Calculated properties

| Crystal | System | Theory | Remark | Result |
|---|---|---|---|---|
| surface reaction CH3C(C)CH3* + O* ⟶ CH3C(C)CH2* + OH* on the Ru(0001) slab | - | harmonic transition-state theory on RPBE//rev-vdW-DF2 | - | log10 of the forward rate constant in s⁻¹ (200 °C, per site at unit coverages) 0.3; log10 of the forward rate constant in s⁻¹ (300 °C, per site at unit coverages) 2.5; log10 of the forward rate constant in s⁻¹ (400 °C, per site at unit coverages) 4.1; log10 of the backward rate constant in s⁻¹ (300 °C, per site at unit coverages) 7.7 |
| surface reaction Al(CH3)Br* → Al(CH3)* + Br* on the Al-terminated γ-TiAl(110) surface | - | harmonic transition-state theory on optB88-vdW//rev-vdW-DF2 | the same calculation in rev-vdW-DF2 missed its lab check on barriers | log10 of the forward rate constant in s⁻¹ (200 °C) 11.6; log10 of the forward rate constant in s⁻¹ (300 °C) 11.8; log10 of the forward rate constant in s⁻¹ (400 °C) 11.9; log10 of the backward rate constant in s⁻¹ (300 °C, per site at unit coverages) 11.8 |
| CH2C* → CH2* + C* on Ir(111) | - | harmonic transition-state theory on optB88-vdW//rev-vdW-DF2 | the same calculation in rev-vdW-DF2 missed its lab check on barriers; further bonds break past the saddle | log10 of the forward rate constant in s⁻¹ (200 °C) -6.5; log10 of the forward rate constant in s⁻¹ (300 °C) -3.0; log10 of the forward rate constant in s⁻¹ (400 °C) -0.6; log10 of the backward rate constant in s⁻¹ (300 °C, per site at unit coverages) 2.4 |
| transformation of surface-bound Ta(NH3)Br2 into surface-bound Ta(HBr)(NH2)Br on the nitrogen-terminated (10-11) face of epsilon-TaN | - | harmonic transition-state theory on optB88-vdW//rev-vdW-DF2 | the same calculation in rev-vdW-DF2 missed its lab check on barriers; a lower path, on which other bonds change too, may exist; the barrier may be too low, as DFT didn't follow the whole path | log10 of the forward rate constant in s⁻¹ (200 °C) -8.2; log10 of the forward rate constant in s⁻¹ (300 °C) -4.6; log10 of the forward rate constant in s⁻¹ (400 °C) -2.1; log10 of the backward rate constant in s⁻¹ (300 °C) 6.1 |
| reaction CH4* → CH3* + H* on Al-terminated RuAl(100) precovered with 7.4 CH3 per nm² | supercell area of 1.07 nm² | harmonic transition-state theory on RPBE//rev-vdW-DF2 | the layer rearranges into a higher form than its reference, and a lower one may exist | log10 of the forward rate constant in s⁻¹ (200 °C) -15.7; log10 of the forward rate constant in s⁻¹ (300 °C) -11.3; log10 of the forward rate constant in s⁻¹ (400 °C) -8.2; log10 of the backward rate constant in s⁻¹ (300 °C, per site at unit coverages) 4.1; log10 of the reaction probability per collision from the gas (300 °C, if the layer doesn't block it) -24.3 |
| CH3CHCH_ads → CH2CHCH_ads + H_ads on silicon-terminated TiSi2(111) with the C54 structure | - | harmonic transition-state theory on r2SCAN+rVV10//rev-vdW-DF2 | the same calculation in rev-vdW-DF2 missed its lab check on barriers | log10 of the forward rate constant in s⁻¹ (200 °C) -0.4; log10 of the forward rate constant in s⁻¹ (300 °C) 1.8; log10 of the forward rate constant in s⁻¹ (400 °C) 3.5; log10 of the backward rate constant in s⁻¹ (300 °C, per site at unit coverages) 3.0 |
| the reaction CO2* → CO* + O* on Mo(110) precovered with 7.1 CO per nm² | 1.12 nm² cell | harmonic transition-state theory on rev-vdW-DF2 | this method missed its lab check on clean surfaces' barriers; no saddle, as the path falls straight to the products | log10 of the forward rate constant in s⁻¹ (200 °C) 12.3; log10 of the forward rate constant in s⁻¹ (300 °C) 12.5; log10 of the forward rate constant in s⁻¹ (400 °C) 12.7; log10 of the backward rate constant in s⁻¹ (300 °C, per site at unit coverages) -1.3 |
| the reaction SiCl4* → SiCl3* + Cl* on Cu(111) | - | harmonic transition-state theory on rev-vdW-DF2 | this method missed its lab check on barriers | log10 of the forward rate constant in s⁻¹ (200 °C) 4.7; log10 of the forward rate constant in s⁻¹ (300 °C) 6.1; log10 of the forward rate constant in s⁻¹ (400 °C) 7.2; log10 of the backward rate constant in s⁻¹ (300 °C, per site at unit coverages) -0.4; log10 of the reaction probability per collision from the gas (300 °C) -6.5 |